Formula  Symmetry  Theory  Remark  Result
Li2Hg  P6222  a learned potential, harmonic, on a structure that the potential relaxed and DFT didn't  -  minimum optical mode frequency at Γ from a machine-learning force field (MLFF, imaginary modes negative) -33 cm-1; highest Γ-point phonon frequency without LO-TO splitting (machine-learning potential) 364 cm-1; phonon ω$_{min}$ over cell-doubling q (ML potential, < 0 if imaginary) -23 cm-1; wavenumber of the largest imaginary mode from a machine-learned force field (written as negative, 0 if absent) -33 cm-1; maximum phonon frequency (machine-learning potential) 390 cm-1
HoZnCH  P4/nmm  HSE06  4f levels left out  calculated energy gap 0.63 eV